Computed values

With PET-OMat-S (machine-learned potential), we obtain for rhombohedral PtAgSn$_6$ in #148 (remark: without LO-TO splitting) a maximum zone-center phonon frequency (no LO-TO splitting) of 156 1/cm.

Calculations on NbSnPt2S8 in P2/m with rVV10 (remark: without LO-TO splitting) yield a maximum zone-center phonon frequency (no LO-TO splitting) of 323 1/cm.

Calculations on tetragonal YGaH$_4$F$_2$ in #139 with DFT-PBEsol (remark: without LO-TO splitting) yield a maximum zone-center phonon frequency (no LO-TO splitting) of 1910 1/cm.

With DFT-PBEsol, we obtain for trigonal MoCr$_3$Al$_2$C$_2$ in #156 (remark: without LO-TO splitting) a maximum zone-center phonon frequency (no LO-TO splitting) of 698 1/cm.